DFT-r2SCAN predicts that the (001) Sc4PtSi4 surface (C2/m, #12) has a surface energy of 1.48 J/m². DFT-r2SCAN predicts that the (11-24) Mn4GaGe surface (P-6m2, #187) has a surface energy of 1.39 J/m². DFT-r2SCAN gives the (211) spinel magnesium orthogermanate surface a surface energy of 1.90 J/m². DFT-r2SCAN gives the (321) surface of Hf2Si (I4/mcm) a surface energy of 2.47 J/m². DFT-r2SCAN gives the (010) surface of ZrMoO5 (C2/c) a surface energy of 0.53 J/m². r2SCAN+U+rVV10 predicts that the (101) surface of Cs4MnCl6 (P4/mnc) (remark: perhaps lowered by a distortion) has a surface energy of 0.23 J/m². DFT-r2SCAN predicts that the (10-14) alpha-gallium trifluoride surface has a surface energy of 0.92 J/m². DFT-r2SCAN predicts that the (110) surface of CoMnN2 (I-42d) has a surface energy of 1.58 J/m². r2SCAN+rVV10 gives the (001) surface of ReO2 (Pbcn) a surface energy of 2.43 J/m². DFT-r2SCAN gives the (01-12) Zr2Nb4Mn7 surface (R-3m, #166) a surface energy of 2.02 J/m². DFT-r2SCAN gives the (01-12) HgNiO3 surface (R-3c, #167) a surface energy of 0.73 J/m². DFT-r2SCAN gives the (310) Sc2FeRh surface (Fm-3m, #225) a surface energy of 1.70 J/m². DFT-r2SCAN predicts that the (011) NiSnSb2 surface (Immm, #71) (spin-restricted) has a surface energy of 0.62 J/m². r2SCAN+U gives the (3-2-12) Pb3Fe4O9 surface (R-3, #148) (remark: perhaps lowered by a distortion) a surface energy of 0.77 J/m². DFT-r2SCAN predicts that the (114) Co5AlSi2 surface (Immm, #71) has a surface energy of 1.98 J/m². DFT-r2SCAN predicts that the (12-32) TiMo4Mn3 surface (R-3m, #166) has a surface energy of 2.44 J/m².